Relaxed structures from a DFT study of Al on Zn's site at the threading edge (a-type) dislocation in ZnO (P63mc)

They can include metastable forms and reference structures, such as a clean host or a free molecule. Learned potentials proposed many of the starting structures, and made any amorphous part.

The defect in the dipole's cell (AlO340Zn339), relaxed in r2SCAN:
680
Lattice="27.3351 0 0 1.646 28.0585 -0.0001 0 0 10.4225" pbc="T T T"
Zn 19.763 11.298 0.002
Zn 21.308 14.122 0.011
Zn 18.255 14.245 0.013
Zn 19.799 17.011 0.004
Zn 22.821 16.977 0.018
Zn 16.837 17.33 0.024
Zn 13.839 17.551 0.001
Zn 10.777 17.703 -0.001
Zn 18.558 20.179 0.003
Zn 24.043 20.167 0.01
Zn 15.547 20.355 0.02
Zn 12.436 20.482 0.001
Zn 21.309 22.699 0.031
Zn 17.777 22.93 0.025
Zn 24.817 22.917 0.012
Zn 14.356 23.141 0.001
Zn 22.975 25.509 -0.001
Zn 21.296 19.718 0.114
O 3.345 8.887 1.942
O 9.115 9.212 1.936
O 6.179 9.272 1.923
O 1.609 11.706 1.947
O 4.561 12.006 1.936
O 10.737 11.959 1.944
O 7.666 12.117 1.944
O 27.341 14.529 1.95
O 3.001 14.782 1.947
O 19.815 17.06 1.938
O 25.746 17.348 1.95
O 18.556 20.17 1.948
O 16.267 0.243 1.982
O 19.642 0.169 1.983
O 23.022 0.198 1.98
O 26.459 0.337 1.976
O 12.844 0.428 1.98
O 2.58 0.522 1.976
O 9.412 0.626 1.983
O 6.013 0.659 1.982
O 17.968 2.918 1.975
O 21.331 2.891 1.974
O 24.714 2.946 1.972
O 14.587 3.027 1.975
O 0.808 3.087 1.972
O 11.158 3.231 1.979
O 4.266 3.296 1.978
O 7.711 3.452 1.993
O 19.67 5.64 1.969
O 22.998 5.646 1.968
O 16.341 5.709 1.969
O 26.35 5.728 1.965
O 2.416 5.897 1.964
O 12.979 5.854 1.969
O 9.54 6.131 1.98
O 5.886 6.211 1.98
O 21.323 8.447 1.964
O 18.145 8.495 1.964
O 24.505 8.501 1.96
O 15.011 8.635 1.96
O 27.645 8.651 1.954
O 11.964 8.839 1.951
O 19.766 11.313 1.965
O 22.864 11.314 1.96
O 16.7 11.457 1.963
O 25.935 11.457 1.954
O 13.686 11.675 1.957
O 21.306 14.147 1.965
O 18.273 14.273 1.972
O 24.349 14.254 1.953
O 15.278 14.513 1.964
O 12.289 14.751 1.956
O 6.09 14.923 1.951
O 9.224 14.912 1.954
O 22.79 17.024 1.962
O 16.863 17.348 1.988
O 1.424 17.578 1.954
O 13.857 17.562 1.966
O 4.511 17.72 1.956
O 10.786 17.709 1.962
O 7.653 17.763 1.959
O 21.296 19.963 1.952
O 24.051 20.177 1.963
O 15.551 20.357 1.981
O 27.058 20.356 1.956
O 2.854 20.482 1.957
O 6.047 20.548 1.961
O 9.255 20.548 1.963
O 12.437 20.479 1.967
O 21.289 22.719 2.03
O 17.795 22.905 2.009
O 24.799 22.895 1.997
O 14.36 23.124 1.983
O 28.25 23.098 1.975
O 4.302 23.232 1.97
O 10.997 23.246 1.975
O 7.654 23.282 1.971
O 19.604 25.514 1.995
O 22.974 25.499 1.994
O 16.175 25.696 1.986
O 26.42 25.651 1.983
O 2.539 25.835 1.975
O 12.744 25.896 1.981
O 5.96 25.967 1.975
O 9.35 25.988 1.978
Zn 16.252 2.13 2.593
Zn 19.643 2.052 2.594
Zn 23.035 2.083 2.593
Zn 26.461 2.221 2.591
Zn 12.827 2.318 2.592
Zn 2.582 2.408 2.591
Zn 9.388 2.524 2.593
Zn 6.02 2.554 2.593
Zn 17.989 4.791 2.594
Zn 21.335 4.764 2.594
Zn 24.692 4.821 2.591
Zn 14.629 4.902 2.591
Zn 0.751 4.961 2.588
Zn 11.209 5.106 2.593
Zn 4.205 5.17 2.592
Zn 7.705 5.357 2.596
Zn 19.721 7.503 2.6
Zn 22.931 7.509 2.598
Zn 16.534 7.565 2.599
Zn 26.124 7.583 2.594
Zn 1.915 7.713 2.588
Zn 13.412 7.683 2.594
Zn 4.918 7.909 2.586
Zn 10.387 7.858 2.591
Zn 18.185 10.345 2.605
Zn 21.318 10.298 2.605
Zn 24.45 10.352 2.599
Zn 15.112 10.486 2.599
Zn 27.531 10.502 2.591
Zn 3.201 10.735 2.58
Zn 12.099 10.689 2.587
Zn 9.154 11.044 2.6
Zn 6.141 11.095 2.594
Zn 19.749 13.151 2.609
Zn 22.87 13.154 2.603
Zn 16.684 13.301 2.605
Zn 25.946 13.304 2.591
Zn 13.687 13.527 2.593
Zn 1.602 13.559 2.583
Zn 4.591 13.843 2.592
Zn 10.699 13.8 2.597
Zn 7.651 13.952 2.601
Zn 21.294 15.968 2.622
Zn 18.237 16.105 2.62
Zn 24.393 16.089 2.593
Zn 15.265 16.364 2.604
Zn 27.345 16.383 2.588
Zn 3.017 16.631 2.593
Zn 12.265 16.6 2.601
Zn 6.094 16.771 2.599
Zn 9.2 16.759 2.601
Zn 19.85 18.869 2.622
Zn 22.763 18.853 2.583
Zn 16.982 19.205 2.619
Zn 25.632 19.199 2.596
Zn 1.331 19.435 2.59
Zn 13.946 19.417 2.605
Zn 4.468 19.578 2.592
Zn 7.649 19.622 2.596
Zn 10.824 19.567 2.598
Zn 19.498 21.865 2.567
Zn 23.094 21.859 2.561
Zn 16.021 22.187 2.585
Zn 26.574 22.177 2.572
Zn 2.64 22.34 2.582
Zn 12.647 22.338 2.59
Zn 5.989 22.415 2.588
Zn 9.315 22.414 2.591
Zn 21.287 24.619 2.606
Zn 17.845 24.791 2.6
Zn 24.735 24.772 2.594
Zn 14.409 25.003 2.594
Zn 28.192 24.973 2.589
Zn 4.28 25.108 2.589
Zn 11.023 25.122 2.594
Zn 7.659 25.157 2.593
Zn 19.584 27.41 2.597
Zn 22.984 27.393 2.597
Zn 26.42 27.537 2.593
Zn 16.158 27.589 2.594
Zn 2.541 27.719 2.59
Zn 12.729 27.786 2.593
Zn 5.972 27.852 2.591
Zn 9.35 27.871 2.595
Zn 7.626 8.366 2.764
O 4.898 7.908 4.539
O 10.392 7.858 4.55
O 3.207 10.736 4.546
O 6.16 11.05 4.541
O 22.792 18.82 4.532
O 16.253 2.144 4.584
O 19.643 2.064 4.584
O 23.033 2.1 4.582
O 26.459 2.245 4.578
O 12.828 2.335 4.584
O 2.582 2.43 4.581
O 9.393 2.526 4.589
O 6.017 2.557 4.587
O 17.992 4.804 4.576
O 21.334 4.779 4.575
O 24.689 4.839 4.573
O 14.633 4.917 4.576
O 0.747 4.981 4.571
O 11.21 5.121 4.582
O 4.21 5.189 4.58
O 7.713 5.32 4.598
O 19.721 7.511 4.568
O 22.928 7.518 4.566
O 16.537 7.57 4.565
O 26.117 7.589 4.56
O 1.907 7.715 4.55
O 13.416 7.684 4.558
O 7.61 8.055 4.602
O 18.182 10.346 4.569
O 21.315 10.302 4.569
O 24.45 10.352 4.563
O 15.108 10.481 4.565
O 27.535 10.496 4.556
O 12.091 10.687 4.555
O 9.132 10.989 4.55
O 19.745 13.15 4.571
O 22.869 13.153 4.565
O 16.677 13.296 4.571
O 25.956 13.294 4.555
O 13.678 13.52 4.564
O 1.613 13.55 4.553
O 4.607 13.824 4.551
O 10.684 13.777 4.559
O 7.651 13.927 4.555
O 21.285 15.967 4.584
O 18.238 16.1 4.587
O 24.399 16.073 4.552
O 15.269 16.358 4.574
O 27.349 16.373 4.558
O 3.026 16.617 4.559
O 12.26 16.586 4.569
O 9.198 16.745 4.565
O 6.099 16.758 4.561
O 19.85 18.847 4.563
O 17.002 19.204 4.597
O 25.629 19.192 4.567
O 1.331 19.423 4.565
O 13.956 19.404 4.581
O 4.469 19.57 4.566
O 7.651 19.615 4.569
O 10.827 19.556 4.572
O 19.459 21.869 4.632
O 23.109 21.864 4.612
O 16.009 22.184 4.594
O 26.584 22.179 4.582
O 2.642 22.343 4.575
O 12.646 22.337 4.583
O 5.989 22.418 4.575
O 9.316 22.416 4.577
O 21.285 24.59 4.622
O 17.842 24.797 4.603
O 24.735 24.781 4.596
O 14.409 25.014 4.588
O 28.191 24.991 4.582
O 4.279 25.123 4.579
O 11.024 25.132 4.583
O 7.659 25.168 4.58
O 19.585 27.412 4.596
O 22.983 27.398 4.594
O 16.158 27.603 4.589
O 26.419 27.558 4.585
O 2.54 27.742 4.581
O 12.73 27.798 4.586
O 5.97 27.867 4.582
O 9.35 27.883 4.585
Zn 5.943 6.262 5.139
Zn 19.642 0.186 5.205
Zn 23.023 0.219 5.201
Zn 16.266 0.262 5.201
Zn 26.461 0.365 5.196
Zn 2.582 0.548 5.195
Zn 12.84 0.452 5.198
Zn 9.411 0.639 5.197
Zn 6.011 0.672 5.197
Zn 17.967 2.932 5.198
Zn 21.331 2.906 5.198
Zn 14.584 3.043 5.193
Zn 24.715 2.965 5.193
Zn 0.812 3.111 5.189
Zn 11.153 3.249 5.19
Zn 4.272 3.322 5.187
Zn 7.709 3.436 5.192
Zn 19.669 5.644 5.194
Zn 16.336 5.711 5.188
Zn 23 5.651 5.191
Zn 26.358 5.733 5.181
Zn 2.439 5.904 5.162
Zn 12.964 5.856 5.173
Zn 9.503 6.151 5.151
Zn 21.323 8.438 5.201
Zn 18.144 8.484 5.201
Zn 24.506 8.491 5.197
Zn 15.01 8.62 5.197
Zn 27.643 8.637 5.191
Zn 11.968 8.828 5.191
Zn 3.331 8.882 5.185
Zn 6.18 9.234 5.193
Zn 9.089 9.161 5.205
Zn 19.763 11.295 5.213
Zn 22.87 11.298 5.209
Zn 16.69 11.438 5.208
Zn 25.946 11.441 5.199
Zn 1.615 11.693 5.19
Zn 13.676 11.659 5.197
Zn 10.719 11.933 5.196
Zn 4.572 11.985 5.189
Zn 7.663 12.098 5.201
Zn 21.309 14.115 5.217
Zn 18.257 14.241 5.213
Zn 24.371 14.23 5.204
Zn 15.257 14.496 5.205
Zn 27.359 14.515 5.192
Zn 12.269 14.732 5.203
Zn 3.016 14.767 5.194
Zn 6.094 14.913 5.201
Zn 9.215 14.9 5.204
Zn 19.802 17.027 5.237
Zn 22.827 16.992 5.2
Zn 16.838 17.342 5.207
Zn 25.765 17.339 5.198
Zn 13.839 17.549 5.214
Zn 1.437 17.569 5.2
Zn 4.517 17.716 5.203
Zn 10.777 17.703 5.209
Zn 7.651 17.761 5.207
Zn 18.564 20.177 5.229
Zn 24.069 20.172 5.199
Zn 15.538 20.366 5.211
Zn 27.072 20.363 5.203
Zn 2.858 20.488 5.204
Zn 12.431 20.484 5.21
Zn 6.047 20.555 5.205
Zn 9.253 20.554 5.207
Zn 21.299 22.701 5.223
Zn 17.775 22.93 5.205
Zn 24.812 22.915 5.209
Zn 14.352 23.146 5.208
Zn 28.253 23.121 5.2
Zn 4.301 23.251 5.2
Zn 7.652 23.298 5.201
Zn 10.995 23.263 5.204
Zn 19.605 25.526 5.213
Zn 22.977 25.512 5.211
Zn 16.167 25.722 5.205
Zn 26.424 25.677 5.202
Zn 2.541 25.863 5.199
Zn 12.739 25.918 5.202
Zn 5.96 25.988 5.199
Zn 9.349 26.006 5.2
Zn 21.351 19.744 5.335
O 9.116 9.212 7.147
O 6.179 9.273 7.134
O 4.56 12.006 7.147
O 22.797 17.004 7.149
O 16.27 0.234 7.194
O 19.64 0.16 7.195
O 23.019 0.193 7.192
O 26.46 0.338 7.187
O 12.847 0.424 7.192
O 2.58 0.523 7.188
O 9.413 0.626 7.194
O 6.013 0.66 7.193
O 17.968 2.915 7.186
O 21.329 2.888 7.186
O 24.712 2.945 7.184
O 14.588 3.024 7.187
O 0.808 3.088 7.183
O 11.16 3.229 7.191
O 4.266 3.296 7.189
O 7.712 3.452 7.204
O 19.669 5.64 7.181
O 22.997 5.646 7.179
O 16.342 5.709 7.181
O 26.349 5.729 7.177
O 2.416 5.897 7.175
O 12.981 5.854 7.181
O 9.54 6.13 7.191
O 5.886 6.211 7.192
O 21.323 8.449 7.175
O 18.146 8.497 7.176
O 24.503 8.503 7.172
O 15.013 8.637 7.172
O 27.644 8.651 7.165
O 11.965 8.839 7.163
O 3.344 8.888 7.153
O 19.766 11.32 7.177
O 22.859 11.322 7.173
O 16.705 11.464 7.175
O 25.935 11.455 7.165
O 1.608 11.706 7.159
O 13.687 11.673 7.167
O 10.738 11.959 7.156
O 7.666 12.118 7.155
O 21.291 14.169 7.174
O 24.348 14.246 7.163
O 18.287 14.293 7.177
O 15.281 14.51 7.175
O 27.337 14.531 7.162
O 2.999 14.782 7.158
O 12.291 14.751 7.168
O 6.09 14.923 7.162
O 9.224 14.912 7.166
O 19.799 17.218 7.232
O 16.853 17.335 7.177
O 25.738 17.354 7.167
O 1.421 17.579 7.165
O 13.857 17.564 7.18
O 4.51 17.72 7.167
O 10.786 17.71 7.173
O 7.652 17.763 7.17
O 21.255 19.747 7.222
O 18.626 20.027 7.241
O 24.028 20.184 7.161
O 15.559 20.359 7.18
O 27.058 20.362 7.166
O 2.854 20.482 7.169
O 6.047 20.548 7.172
O 9.255 20.548 7.175
O 12.437 20.482 7.177
O 21.296 22.659 7.233
O 17.796 22.865 7.205
O 24.815 22.902 7.198
O 14.358 23.123 7.194
O 28.257 23.102 7.183
O 4.304 23.233 7.18
O 10.996 23.248 7.185
O 7.654 23.283 7.182
O 19.606 25.487 7.21
O 22.972 25.484 7.207
O 16.178 25.683 7.198
O 26.424 25.653 7.192
O 2.541 25.837 7.186
O 12.744 25.896 7.192
O 5.961 25.968 7.186
O 9.35 25.989 7.189
Zn 19.642 2.045 7.805
Zn 16.253 2.123 7.804
Zn 23.033 2.079 7.804
Zn 26.461 2.222 7.802
Zn 12.829 2.315 7.803
Zn 2.582 2.409 7.802
Zn 9.389 2.524 7.804
Zn 6.02 2.554 7.804
Zn 17.99 4.788 7.805
Zn 21.334 4.762 7.805
Zn 24.691 4.82 7.803
Zn 14.63 4.9 7.802
Zn 0.75 4.962 7.799
Zn 11.211 5.105 7.804
Zn 4.205 5.171 7.804
Zn 7.706 5.357 7.808
Zn 19.72 7.502 7.811
Zn 22.93 7.509 7.809
Zn 16.535 7.565 7.81
Zn 26.122 7.584 7.805
Zn 1.915 7.713 7.8
Zn 13.414 7.683 7.805
Zn 4.918 7.91 7.797
Zn 10.387 7.858 7.803
Zn 18.187 10.346 7.817
Zn 21.316 10.299 7.816
Zn 24.445 10.356 7.81
Zn 15.116 10.489 7.81
Zn 27.53 10.502 7.802
Zn 3.201 10.735 7.791
Zn 12.1 10.689 7.798
Zn 9.155 11.044 7.811
Zn 6.141 11.096 7.805
Zn 19.749 13.154 7.826
Zn 22.857 13.164 7.813
Zn 16.695 13.309 7.814
Zn 25.946 13.3 7.803
Zn 13.689 13.525 7.804
Zn 1.599 13.56 7.795
Zn 4.59 13.844 7.803
Zn 10.701 13.8 7.808
Zn 7.652 13.952 7.812
Zn 21.294 15.986 7.819
Zn 18.22 16.111 7.826
Zn 24.396 16.076 7.805
Zn 15.257 16.358 7.817
Zn 27.342 16.386 7.799
Zn 3.015 16.632 7.804
Zn 12.263 16.601 7.812
Zn 6.093 16.771 7.81
Zn 9.2 16.759 7.813
Zn 22.849 18.807 7.827
Al 19.862 18.9 7.813
Zn 16.924 19.173 7.839
Zn 25.634 19.212 7.801
Zn 1.331 19.436 7.803
Zn 13.943 19.422 7.813
Zn 4.468 19.578 7.804
Zn 7.649 19.622 7.807
Zn 10.823 19.567 7.81
Zn 19.474 21.923 7.801
Zn 23.145 21.891 7.793
Zn 16.004 22.187 7.808
Zn 26.588 22.184 7.788
Zn 2.643 22.341 7.794
Zn 12.643 22.34 7.803
Zn 5.989 22.415 7.8
Zn 9.315 22.415 7.803
Zn 21.293 24.587 7.811
Zn 17.842 24.771 7.806
Zn 24.743 24.777 7.808
Zn 14.406 25.003 7.808
Zn 28.196 24.976 7.802
Zn 4.281 25.109 7.801
Zn 11.022 25.123 7.806
Zn 7.659 25.157 7.804
Zn 19.585 27.393 7.808
Zn 22.981 27.384 7.808
Zn 26.421 27.539 7.804
Zn 16.16 27.581 7.805
Zn 2.541 27.72 7.802
Zn 12.729 27.785 7.805
Zn 5.972 27.852 7.803
Zn 9.35 27.872 7.807
Zn 7.626 8.367 7.976
O 19.844 18.833 9.587
O 16.254 2.142 9.794
O 19.643 2.063 9.794
O 23.033 2.099 9.792
O 26.459 2.245 9.79
O 12.829 2.334 9.795
O 2.582 2.43 9.792
O 9.393 2.525 9.8
O 6.017 2.557 9.799
O 17.992 4.804 9.787
O 21.334 4.779 9.786
O 24.688 4.839 9.784
O 14.633 4.916 9.787
O 0.747 4.981 9.783
O 11.21 5.121 9.793
O 4.21 5.189 9.791
O 7.714 5.32 9.809
O 19.72 7.511 9.779
O 22.927 7.518 9.777
O 16.538 7.57 9.776
O 26.117 7.59 9.77
O 1.907 7.716 9.762
O 13.416 7.684 9.769
O 4.898 7.909 9.751
O 10.392 7.857 9.761
O 7.61 8.055 9.813
O 18.183 10.348 9.78
O 21.314 10.303 9.78
O 24.449 10.354 9.773
O 15.108 10.482 9.775
O 27.534 10.497 9.767
O 3.206 10.736 9.757
O 12.091 10.687 9.767
O 9.132 10.989 9.761
O 6.159 11.05 9.752
O 19.743 13.155 9.785
O 22.865 13.156 9.774
O 16.68 13.298 9.778
O 25.954 13.295 9.767
O 13.678 13.519 9.775
O 1.611 13.552 9.764
O 4.606 13.824 9.762
O 10.684 13.777 9.769
O 7.651 13.928 9.766
O 21.293 15.965 9.766
O 18.225 16.097 9.778
O 24.392 16.075 9.764
O 15.27 16.357 9.786
O 27.344 16.375 9.768
O 3.023 16.618 9.77
O 12.26 16.586 9.779
O 9.198 16.745 9.776
O 6.098 16.758 9.773
O 22.77 18.806 9.764
O 17.002 19.183 9.803
O 25.609 19.198 9.77
O 1.322 19.423 9.777
O 13.963 19.406 9.787
O 4.466 19.57 9.778
O 7.651 19.616 9.78
O 10.83 19.556 9.783
O 19.466 21.871 9.822
O 23.125 21.876 9.824
O 16.016 22.174 9.811
O 26.586 22.18 9.795
O 2.642 22.342 9.787
O 12.648 22.336 9.795
O 5.989 22.418 9.786
O 9.317 22.416 9.789
O 21.287 24.583 9.822
O 17.843 24.786 9.806
O 24.737 24.781 9.807
O 14.411 25.009 9.8
O 28.192 24.99 9.794
O 4.279 25.122 9.791
O 11.025 25.131 9.794
O 7.66 25.168 9.791
O 19.585 27.408 9.805
O 22.982 27.396 9.804
O 16.159 27.6 9.799
O 26.419 27.558 9.796
O 2.54 27.742 9.793
O 12.731 27.796 9.797
O 5.97 27.866 9.794
O 9.35 27.883 9.796
Zn 5.943 6.262 10.35
Zn 19.641 0.184 10.416
Zn 23.022 0.218 10.411
Zn 16.267 0.26 10.412
Zn 12.842 0.45 10.409
Zn 26.461 0.365 10.408
Zn 2.582 0.548 10.407
Zn 9.412 0.638 10.408
Zn 6.012 0.671 10.408
Zn 17.967 2.932 10.409
Zn 21.331 2.906 10.409
Zn 14.585 3.043 10.404
Zn 24.715 2.965 10.404
Zn 0.811 3.111 10.4
Zn 11.154 3.248 10.401
Zn 4.272 3.322 10.398
Zn 7.71 3.436 10.403
Zn 19.669 5.644 10.405
Zn 16.336 5.711 10.399
Zn 22.999 5.651 10.402
Zn 26.357 5.733 10.392
Zn 2.438 5.904 10.373
Zn 12.964 5.856 10.383
Zn 9.503 6.151 10.362
Zn 21.323 8.44 10.413
Zn 18.144 8.485 10.413
Zn 24.506 8.492 10.408
Zn 15.011 8.62 10.407
Zn 27.643 8.638 10.402
Zn 11.968 8.827 10.403
Zn 3.33 8.883 10.396
Zn 6.18 9.234 10.405
Zn 9.089 9.161 10.416
Zn 22.869 11.301 10.419
Zn 16.69 11.44 10.418
Zn 25.946 11.441 10.411
Zn 1.614 11.694 10.4
Zn 13.676 11.658 10.409
Zn 10.72 11.933 10.406
Zn 4.571 11.986 10.4
Zn 7.663 12.098 10.413
Zn 24.369 14.23 10.417
Zn 15.257 14.494 10.417
Zn 27.357 14.517 10.403
Zn 12.269 14.733 10.414
Zn 3.015 14.768 10.406
Zn 6.093 14.914 10.412
Zn 9.215 14.9 10.415
Zn 25.76 17.345 10.405
Zn 1.433 17.569 10.412
Zn 4.515 17.716 10.415
Zn 7.65 17.761 10.418
Zn 27.058 20.358 10.417
Zn 2.852 20.486 10.414
Zn 6.046 20.555 10.416
Zn 9.255 20.554 10.418
Zn 28.254 23.12 10.415
Zn 4.301 23.25 10.412
Zn 7.653 23.297 10.413
Zn 10.996 23.262 10.416
Zn 19.607 25.52 10.421
Zn 16.171 25.718 10.417
Zn 26.424 25.677 10.416
Zn 2.541 25.863 10.411
Zn 12.742 25.916 10.414
Zn 5.96 25.987 10.41
Zn 9.35 26.005 10.412
